| Formula | Space group | Method | Remark | Bulk over shear modulus | Longitudinal sound speed [km/s] | Transverse sound speed [km/s] | Mean sound speed [km/s] | Debye temperature [K] | Minimum lattice thermal conductivity [W/(m K)] |
|---|---|---|---|---|---|---|---|---|---|
| IrSc3C4 | C2/m | r2SCAN meta-GGA | metallic, and in good metals electrons carry most of the heat | 1.53 | 7.51 | 4.44 | 4.92 | 646 | 1.8 |
| Mo2TaTi | P4/mmm | r2SCAN meta-GGA | metallic, and in good metals electrons carry most of the heat | 6.55 | 4.83 | 1.72 | 1.95 | 230 | 0.72 |
| Zn2AgSr | R3m | r2SCAN meta-GGA | metallic, and in good metals electrons carry most of the heat | 2.37 | 3.52 | 1.83 | 2.04 | 212 | 0.49 |
| Hf2GeSb | P63/mmc | r2SCAN meta-GGA | metallic, and in good metals electrons carry most of the heat | 1.75 | 4.41 | 2.51 | 2.79 | 296 | 0.67 |
| PtS2 | R-3m | r2SCAN+rVV10 | - | 1.71 | 3.42 | 1.96 | 2.18 | 242 | 0.57 |
| CuHf6Sb2 | P-62m | r2SCAN meta-GGA | metallic, and in good metals electrons carry most of the heat | 1.83 | 4.27 | 2.40 | 2.67 | 290 | 0.67 |
| CoCa2SrF8 | P2/m | r2SCAN+U | - | 2.74 | 5.72 | 2.83 | 3.18 | 399 | 1.1 |
| Sn4AuAg2 | C2/m | r2SCAN meta-GGA | metallic, and in good metals electrons carry most of the heat | 3.70 | 3.23 | 1.44 | 1.63 | 169 | 0.42 |
| CsK2HoP2O8 | P-3m1 | r2SCAN meta-GGA | - | 1.79 | 5.05 | 2.86 | 3.18 | 378 | 0.95 |
| HfCr2CaO6 | R3 | r2SCAN+U | - | 2.01 | 6.85 | 3.74 | 4.17 | 557 | 1.6 |
| Sr2Pt3InSi4 | P-4m2 | r2SCAN meta-GGA | metallic, and in good metals electrons carry most of the heat | 2.46 | 4.54 | 2.33 | 2.61 | 290 | 0.71 |
| AuCu3La2Ge4 | P-4m2 | r2SCAN meta-GGA | metallic, and in good metals electrons carry most of the heat | 2.16 | 4.42 | 2.36 | 2.64 | 296 | 0.72 |
| Y4GeAs2S | P2/m | r2SCAN meta-GGA | metallic, and in good metals electrons carry most of the heat | 1.49 | 5.36 | 3.19 | 3.53 | 364 | 0.78 |
| Al5Zn3La2 | Ibam | r2SCAN meta-GGA | metallic, and in good metals electrons carry most of the heat | 1.55 | 5.38 | 3.17 | 3.51 | 385 | 0.88 |
| BiPd4Mn | C2/m | r2SCAN meta-GGA | metallic, and in good metals electrons carry most of the heat | 4.97 | 3.87 | 1.54 | 1.75 | 204 | 0.60 |
| Ir5Fe | Cmmm | r2SCAN meta-GGA | metallic, and in good metals electrons carry most of the heat | 1.71 | 5.36 | 3.07 | 3.41 | 422 | 1.1 |